Computed values

| compound | system | method | Mo 3d5/2 BE (vs. E<sub>F</sub>, one-point calibration to experiment) [eV] | Mo 3d5/2 chemical shift referenced to the substrate's own Mo 3d5/2 line [eV] |
|---|---|---|---|---|
| uncovered (110) face of molybdenum | surface Mo atom (bonded to 10 Mo, and to N of the adsorbate; 0.1 Å above the adsorbate-free surface's top heavy atom) beside intact adsorbed NH3, adsorbed at a surface density of 0.89 × 10¹⁴ per cm² | RPBE ΔSCF on r2SCAN+rVV10 geometries | 227.81 | -0.08 |